With GGA-PBE, we obtain for Y2ScIn3AlGaN8 (Cm) (remark: doubtful: the cell and its end members may not have kept one structure) a ΔE_mix vs. Cm Y3In3AlGaN8 and Cm Sc3In3AlGaN8 of 22.27 meV/atom.